Calculated properties

## the product complex of the gas-phase ligand exchange TaHI4 + AlH3 → TaH2I3 + AlH2I, singlet
ωB97X-D3(BJ) results
d(Al–I) for the bond formed by the reaction: 2.48 Å
aluminum-iodine bond order from Mayer analysis for the bond that the reaction forms: 1.12

## CaF2 [Fm-3m], V_Ca, net spin 0 μB at charge 0 and 1 μB at charge -1
r2SCAN meta-GGA results
remark: from an extrapolated curve; such values missed their lab check
ΔE_rel at q = 0, initial geometry q = -1: 1.46 eV

## the gas-phase reaction Mo(cyclo[CH2CHCHCHCHCHCH])(CO)2 + Si(OH)(OSiH3)3 → MoH(OSi(OSiH3)3)(cyclo[CH2CHCHCHCHCHCH])(CO)2, second reactant: a molecular model of a lone silanol; surface modeled: silica
ωB97M-V//ωB97X-D3(BJ) results
remark: not checked against measurements
singlet TS enthalpy relative to isolated reactants (T = 298 K): -8.9 kJ/mol

## amorphous In-Ga-O with In:Ga = 1:2, Ga atom (bonded to 5 O; 3.40 Å from the defect) at an O vacancy (charge 0; the missing O was bonded to 2 In and 1 Ga; nearest metals Ga at 1.6 Å, In at 1.7 Å, In at 2.7 Å, In at 2.9 Å and Ga at 3.4 Å)
HSE06 on r²SCAN geometries results
remark: such values missed their lab check; a learned potential made the glass
⁷¹Ga quadrupolar coupling constant C_Q: 17.0 MHz

## amorphous In-Ga-Zn oxide (In:Ga:Zn = 2:3:1), O atom (bonded to 3 Ga; 2.98 Å from the defect) at an O vacancy (charge 0; the missing O was bonded to 1 In and 2 Ga; nearest metals Ga at 1.7 Å, Ga at 1.8 Å, In at 2.6 Å, In at 3.2 Å and Zn at 3.5 Å)
LAK on r²SCAN geometries results
remark: such values missed their lab check; a learned potential made the glass
¹⁷O quadrupolar coupling constant C_Q: 4.12 MHz

## Al3Nb [I4/mmm], Sn diffusion by exchange with a vacancy, on Al's site, paired with a vacancy of Al
r2SCAN meta-GGA results
remark: not checked against measurements
solute–vacancy binding energy (positive = attractive): 0.43 eV

## amorphous In-Ga-Zn oxide (In:Ga:Zn = 3:2:1), Ga atom (bonded to 5 O; to 4 O without the defect; 3.95 Å from the defect) at an O vacancy holding one H (charge +1; as H on metal; the missing O was bonded to 3 In and 1 Ga; nearest metals In at 2.1 Å, In at 2.3 Å, In at 2.3 Å, Ga at 2.4 Å and Ga at 3.7 Å)
r2SCAN meta-GGA results
remark: not checked against measurements; a learned potential made the glass; without the cell's charged background, about 0.2 eV higher per unit of positive charge; with the core hole its sign may differ
initial-state Ga 1s core-level binding energy shift relative to the Ga average in the defect-free film: -0.34 eV
initial-state gallium 1s core-electron binding energy minus that of the same atom without the defect: -0.16 eV

## interstitial H near the interface of amorphous ZrO2 on amorphous Al2O3, 1.4 Å into the amorphous Al2O3 from interface 2, bonded to 1 O at charge +1, bonded to 1 Zr at charge -1, Fermi level at the VBM of amorphous ZrO2, against H2 molecules
r2SCAN meta-GGA results
remark: one site in one model; includes a wider rearrangement of the stack; its depth differs with its charge; not checked against measurements
formation energy, charge state +1: -2.63 eV

## hydroxylated hexagonal La2O3(0001), with 10.0 OH per nm², Al atom (in AlCl; bonded to Cl, and to 3 O of the surface) of the adsorbed product of the step O-H* + O-AlMeCl* → (O)2AlCl* + CH4 (earlier: AlMe2Cl monomer binds at O-H and loses Me as CH4), coverage 0.83 per nm²
r²SCAN on r²SCAN+rVV10 geometries results
remark: one of several forms of this termination; the surface is metastable, as it has a lower form; the product may have lower forms; a little less sure, as it converged slowly
Bader charge on core-ionised Al, counting the hole's positive charge: 2.80 e
adsorbate Bader electron gain in the core-hole state (overstates charge transfer): 0.44

## interstitial H near the pseudomorphic Al0.5Ga0.5N/GaN(0001) interface, 2.7 Å into the GaN from interface 1, the Ga face, (0001), of GaN against Al0.5Ga0.5N, bonded to 1 N at charge +1, bonded to 3 Ga at charge -1
HSE06 hybrid DFT results
remark: one site in one model; one charge is only metastable; this method missed its lab check
Fermi level position above the GaN VBM where the stable charge state changes between +1 and 0: 3.72 eV
trap depth below the GaN conduction band edge, +1/0 transition: -0.51 eV
Fermi level position above the Al0.5Ga0.5N VBM where the stable charge state changes between +1 and 0: 4.13 eV
trap depth below the Al0.5Ga0.5N conduction band edge, +1/0 transition: 0.02 eV

## Sb2Te3, recoiling Te atom, tetradymite structure, bonded to 6 Sb, 140-atom cell at 0 K, at r2SCAN+rVV10's lattice, kicked along [0.07 -1 0.93 0.13], 47° from pointing at a bonded neighbour, on a line that passes 1.9 Å from the Te atom 4.0 Å ahead
r²SCAN molecular dynamics results
remark: not checked against measurements
threshold displacement energy for any permanent damage: 12.5 eV
TDE for Frenkel pair production (PKA or any other atom): 12.5 eV

## a-Al2O3/β-Ga2O3(-201), Ga atom (bonded to 5 O at 1.86 to 2.02 Å; 2.4 Å from the defect's centre; at the interface) at an O vacancy (charge +2; 0.8 Å into the β-Ga2O3 from the interface) in a stack
PBEsol ΔSCF on HSE06 geometries results
remark: atoms' shifts narrowly missed their lab check; one small model of the interface; the glass has partly ordered; includes a wider rearrangement of the stack
Ga 2p CLS vs. the same atom with the defect absent: 0.78 eV
Ga 2p binding-energy shift excluding final-state screening, vs. the same atom with no defect: 0.74 eV
final-state component of the Ga 2p CLS vs. the same atom in the defect-free cell: 0.04 eV

## antipolar orthorhombic (Pbca) Hf0.75Zr0.25O2 doped with 6.25 cat.% Sr, charge-compensated by oxygen vacancies on 3.12% of the O sites, stress-free, one quasi-random Hf23Zr7Sr2O62 cell
r²SCAN+rVV10 results
ECN(O): 3.3
d_mean(O), bond length: 2.131 Å

## uncovered (111) face of aluminum, F atom (in F5W; bonded to W; F-W 1.88 Å) of the adsorbed product of the step WF6 → WF5* + F*, coverage 0.91 per nm²
r²SCAN ΔSCF on r²SCAN+rVV10 geometries results
remark: not checked against measurements; the product may have lower forms
BE(F 1s) + Φ(adsorbate-free surface) − BE(F 1s, F bonded to W in WF6 gas): -5.50 eV
F 1s BE shift, initial-state part (adsorbate-free surface WF added, reference: F bonded to W in gas-phase WF6): -2.36 eV
F 1s BE shift due to final-state effects, referenced to F bound to W in WF6 vapor (WF of the adsorbate-free surface added to the BE): -3.14 eV

## SiMe3Cl adsorbed on bare tetragonal SrTiO3(001), SrO-ended, coverage 0.83 per nm², intact
r²SCAN+rVV10 results
remark: not checked against measurements; the real surface's reconstruction is left out; at best metastable, as a reacted form is lower in r2SCAN+rVV10
adsorption energy, negative when adsorption is favourable: -0.64 eV

## BP [F-43m], cleavage on the (100) plane, cut between atomic planes 1.13 Å apart, with P outermost on one side and B on the other
r2SCAN meta-GGA results
remark: not checked against measurements; may depend on the slab's thickness
Griffith work of fracture after relaxation in a 1×1 in-plane cell (both fracture surfaces together): 7.39 J/m2
ideal work of separation W_sep to create two unrelaxed surfaces: 7.80 J/m2
rigid separation energy per cut bond: 2.50 eV

## ZrB2 [P6/mmm], AlB2-type structure, in tension along [0001], other stresses relaxed
r2SCAN meta-GGA results
ε_trans (⊥ load, ⊥ [2-1-10]) at ε_axial = +15%: -2.2 %
ε_trans (⊥ load, ⊥ [2-1-10]) at ε_axial = +17.5%: -2.4 %
ε_trans (⊥ load, ⊥ [2-1-10]) at ε_axial = +20%: -2.6 %
ε_trans (⊥ load, ⊥ [2-1-10]) at ε_axial = +22.5%: -2.8 %
ε_trans (⊥ load, ⊥ [2-1-10]) at ε_axial = +25%: -3.0 %
ε_trans (⊥ load, ⊥ [2-1-10]) at ε_axial = +27.5%: -3.2 %

## 4H-SiC [P63mc], B on Si's site next to Mg on Si's site, on the quasi-cubic site of Si and the quasi-cubic site of Si, net spin 2 μB at charge +1 and 3 μB at charge 0
r2SCAN meta-GGA results
remark: the spin is unsure; a lower electronic state was found; one charge would lose its carrier to a band; such barriers missed their lab check, and real ones can be far lower
Eb,p (classical, CC diagram, q = 0 before capture): 0.11 eV

## unpassivated TiN(100) surface, reaction GaEt3 → GaEt2* + Et* (dissociative adsorption), 1.16 nm² cell
rev-vdW-DF2//r²SCAN+rVV10 results
remark: r2SCAN+rVV10 missed its lab check on barriers; a structure isn't fully relaxed
transition-state energy relative to the adsorbed state: 0.76 eV
TS energy vs. separated reactants: -0.57 eV
reverse activation energy: 0.01 eV
effective energy barrier (largest climb from any state to any later state on the path): 0.76 eV

## the reaction Al(N(CH3)2)2(acac)* → Al(N(CH3)2)(acac)* + N(CH3)2* on Al-terminated NiAl(100), acac: acetylacetonate
harmonic transition-state theory on rev-vdW-DF2 results
remark: this method missed its lab check on barriers
log10 of the forward rate coefficient in s⁻¹ at 200 °C: 7.3
log10 of the forward rate coefficient in s⁻¹ at 300 °C: 8.3
log10 of the forward rate coefficient in s⁻¹ at 400 °C: 9.1
log10 of the backward rate constant in site⁻¹ s⁻¹ at 300 °C and unit coverages: 5.0
log10 of the reactive sticking coefficient at 300 °C: 0.0

## the reaction Ni(PF3)* → Ni* + PF3* on Ni-terminated δ-Ni2Si(100) (axes b < a < c) precovered with 15.3 Si per nm², 1.05 nm² cell
optB88-vdW//rev-vdW-DF2 results
remark: this method puts whole depositions too far uphill
energy of reaction with all species adsorbed separately: 0.87 eV

## AlTa2C [P63/mmc], Mn_Ta
r2SCAN meta-GGA results
magnetic moment on the Mn atom: 3.30 Bohr magnetons
V_rel: -2.3 Å³
closest Mn-C contact: 2.14 Å

## gaseous GaMe3(C2H4), name: (ethylene)trimethylgallium
binary-encounter-Bethe (BEB) theory on Hartree-Fock orbitals with an ωB97M-V threshold results
remark: this method missed its lab check
maximum total electron-impact ionization cross section: 17.6 Å²

## amorphous In-Ga-Zn oxide (In:Ga:Zn = 4:2:3), metal with a share of the trapped electrons at an O vacancy holding one H (charge -1; with two electrons trapped on metals)
HSE06 ΔSCF on r²SCAN geometries results
remark: not checked against measurements; a learned potential made the glass; without the cell's charged background, about 0.2 eV higher per unit of positive charge; most sites may ionize in a larger cell; some sites include a lasting rearrangement of the glass; most sites are probably less stable than at charge +1
mean Ga 2p core-level binding-energy shift over 5 Ga sites (relative to the Ga mean in the defect-free film): -0.55 eV
lowest shift in Ga 2p core-electron binding energy (ΔCEBE) among 5 gallium sites, measured from the gallium mean in the defect-free film: -0.65 eV
highest Ga 2p core-level shift among 5 Ga sites, relative to the mean Ga 2p binding energy of the defect-free film: -0.24 eV
mean In 3d core-level binding-energy shift over 27 In sites (relative to the In mean in the defect-free film): -0.45 eV
lowest shift in In 3d core-electron binding energy (ΔCEBE) among 27 indium sites, measured from the indium mean in the defect-free film: -1.13 eV
highest In 3d core-level shift among 27 In sites, relative to the mean In 3d binding energy of the defect-free film: 0.19 eV

## amorphous Ga-Zn oxide (Ga:Zn = 1:1), O atom (bonded to 1 Ga and 3 Zn; 2.95 Å from the defect) at an O vacancy holding two H (charge +2; as one H on metal and a hydroxyl; the missing O was bonded to 2 Ga and 1 Zn; nearest metals Ga at 1.8 Å, Zn at 2.2 Å, Ga at 2.9 Å, Zn at 3.1 Å and Ga at 3.2 Å)
r2SCAN meta-GGA results
remark: not checked against measurements; a learned potential made the glass; without the cell's charged background, about 0.2 eV higher per unit of positive charge; with the core hole its sign may differ
initial-state O 1s core-level binding energy shift relative to the O average in the defect-free film: 0.79 eV
initial-state oxygen 1s core-electron binding energy minus that of the same atom without the defect: 0.14 eV

## clean Ge(100)-p(2×2) surface with asymmetric dimers, C atom (in C4H13N2Si; bonded to 3 H and N; one of 4 alike) of the adsorbed product of the step SiH(NMe2)3 → SiH(NMe2)2* + NMe2*, coverage 0.78 per nm²
r²SCAN ΔSCF on r²SCAN+rVV10 geometries results
remark: not checked against measurements; the product may have lower forms
C 1s core-level shift (CLS) referenced to C with 3 H and one N as bonded neighbors in the free tris(dimethylamino)silane (3DMAS) molecule: -0.34 eV
initial-state component of the C 1s chemical shift with respect to C with one N and 3 H neighbours in tris(dimethylamino)silane vapour: 1.54 eV
ΔEFS(C 1s) relative to C bonded to 3 H and N in gaseous SiH(NMe2)3: -1.88 eV

## a shorted capacitor of monoclinic (P21/c) ZrO2 (001) between RuAl(110) electrodes, 8 cation planes thick, clamped to the polar phase's lattice, twofold axis a along the polar phase's long axis, CsCl-type RuAl strained to fit the film, abrupt single-domain model
RPBE on r²SCAN+rVV10 geometries results
remark: not checked against measurements
excess energy over the otherwise identical capacitor with a polar film: -85 meV per formula unit
interfacial and field component of the energy relative to the capacitor with a polar film: -0.14 J/m2

## MoC [P-6m2], dissolved Cd, rich limits set by the pure elements or spontaneous vacancies, ignoring other compounds
optB86b-vdW on r²SCAN geometries results
remark: not checked against measurements
Q_int (equilibrium, Mo-rich, from the most stable site): 8.35 eV
Q_int (equilibrium, C-rich, from the most stable site): 8.80 eV

## α-quartz SiO2 [P3221], B_Si–K_i, charge 0, atom: B with 4 O at 1.43 to 1.53 Å, part of the defect
r2SCAN meta-GGA results
ground-state q_Bader(B): 2.42 e

## aqueous cleavage of the Si-H bond of SiH2(NH2)-H (a cluster model of hydrogen-rich nitride or polysilazane) by HF, 3 further explicit waters, etchant at 1 mol/L, a second alternative to the lowest path found, associative path
ωB97M-V/C-PCM//B3LYP-D4 results
remark: this method missed its lab check
Gibbs free energy barrier at 25 °C (largest rise from the reactants or any preceding minimum): 125.8 kJ/mol

## zincblende BN, Mg_B–V_N, charge +1, spin 1/2, about C3v symmetry, nucleus: B with 4 N at 1.55 to 1.57 Å, 2.56 Å from the atom with the most spin, mean of 3 alike
HSE06 hybrid DFT results
remark: the sign means little, as η is near 1
boron-11 quadrupole coupling constant (QCC): -0.41 MHz
quadrupole asymmetry parameter: 0.95

## nitrogen-vacancy–fluorine complex near the interface of Si3N4-capped polar Al0.25Ga0.75N, 1.4 Å into the Al0.25Ga0.75N from interface 1, the metal face, (0001), of Al0.25Ga0.75N against Si3N4
HSE06 hybrid DFT results
remark: one site in one model; not checked against measurements
binding energy of F relative to a free F atom (positive if bound), charge state +2 before and after binding: 6.18 eV
binding energy of F relative to a free F atom (positive if bound), charge state +1 before and after binding: 3.58 eV
binding energy of F relative to a free F atom (positive if bound), charge state 0 before and after binding: 4.38 eV
F binding energy Eb (free-atom reference, EF at the Al0.25Ga0.75N VBM, positive = bound): 5.43 eV
fluorine binding energy referenced to the isolated atom (Fermi energy at the center of the Al0.25Ga0.75N bandgap, positive if favorable): 4.87 eV
energy cost of removing the bound F as a free atom with EF at the conduction band edge of Al0.25Ga0.75N: 4.14 eV